mBJ run on HfGeO4 (I41/amd), on the lattice of HfSiO4 finished: calculated direct gap E_g,dir = 7.365 eV